Computed values

h-BN (P63/mmc), N on B's site next to O on N's site, at the measured lattice, charge 0, spin 1/2, about Cs symmetry, nucleus: B with 3 N at 1.44 to 1.45 Å, 3.12 Å from the atom with the most spin, mean of 2 alike
functional: HSE
¹¹B quadrupolar coupling constant CQ: 3.72 MHz
η: 0.03
spin-up minus spin-down electron count in the atom's Voronoi cell: 0.000 electrons